transition-state theory on optB88-vdW//r²SCAN+rVV10 (no better than guessing on published processes) gives the initial uptake of tetrakis(dimethylamido)hafnium after the inhibitor acetylacetone (enol) (100 Pa; a full layer wherever it stays) on bare Co(0001) versus amorphous HfO2 with 6.7 OH per nm² (precursor at 10 Pa) (remark: r2SCAN+rVV10 missed its lab check on sticking probabilities; first steps on ideal surfaces, not a film's selectivity; one patch of a glass that a learned potential made; the limits are for a further step that takes 1 s or no time; this approach missed its lab check on selectivity; uptake on Co(0001) is rough; uptake on HfO2 may be too low) a log10 uptake-rate ratio, Co(0001) over HfO2, at 150 °C (lower bound) of -3.7, a log10 uptake-rate ratio, Co(0001) over HfO2, at 250 °C (lower bound) of -2.8, a log10 uptake-rate ratio, Co(0001) over HfO2, at 350 °C (lower bound) of -2.1, an upper limit of the common logarithm of the uptake rate on Co(0001) divided by that on HfO2, 150 °C of 2.4, an upper limit of the common logarithm of the uptake rate on Co(0001) divided by that on HfO2, 250 °C of 4.9 and an upper limit of the common logarithm of the uptake rate on Co(0001) divided by that on HfO2, 350 °C of 5.0.